Calculated properties

a free-standing (111) film of 5 cation layers cut from monoclinic (P21/c) HfO2, 1×2 cell, bare
functional: one-shot HSE06 on r²SCAN+rVV10 orbitals and geometries
remark: this method missed its lab check; the k-mesh can miss a band edge
mean bulk-based ionization potential (IP) of the top and bottom surfaces: 8.10 eV

unsupported 3-cation-layer Hf$_{0.5}$Zr$_{0.5}$O$_{2}$ (-111) slab cleaved from the monoclinic P21/c phase, alternate-plane Hf/Zr ordering, with in-plane lattice relaxation, areas of the bulk-truncated slab, bare surfaces
functional: HSE06 on r²SCAN+rVV10 geometries
remark: not checked against measurements; the k-mesh can miss a band edge
mean ionization potential (IP) of the top and bottom surfaces: 7.62 eV
electron affinity averaged over both surfaces: 2.39 eV
calculated bandgap (counting any surface states): 5.23 eV

vacuum-separated ZrO$_{2}$ (111) slab containing 5 cation planes and constructed from the nonpolar orthorhombic structure (space group Pbcn), 2 O replaced with 2 NH per face per 48 Å² surface unit cell, indices based on a 5.0 × 5.6 × 5.2 Å unit cell
functional: r²SCAN+rVV10
remark: not checked against measurements; the Pbcn crystal isn't quite a minimum; it may have no barrier to the lower form; sensitive to the arrangement of H; only metastable; the k-mesh can miss a band edge
mean ionization potential (IP) of the top and bottom surfaces: 5.84 eV
electron affinity averaged over both surfaces: 2.49 eV
calculated bandgap (counting any surface states): 3.36 eV